DFT results

crystal & system & functional & remark & integrated s spin density within the atom's PAW sphere [electrons] & p-orbital spin population in the atom's PAW sphere [electrons] \\
\hline
low-density a-InGaZnO$_{4}$ model with ρ = 5.53 g·cm⁻³ & O atom (neighbours Zn at 1.88 Å (which has 2 O), Zn at 1.90 Å (4 O), In at 2.14 Å (5 O); 3.37 Å from the defect) at an O vacancy holding one H (charge 0; as H on metal; the missing O was bonded to 2 In, 1 Ga and 1 Zn; nearest metals Zn at 1.6 Å, In at 2.1 Å, In at 2.7 Å, Ga at 3.2 Å and Zn at 3.5 Å) & LAK on r2SCAN geometries & a learned potential made the glass; this form is never the stable one in HSE06 & 0.004 & 0.054 \\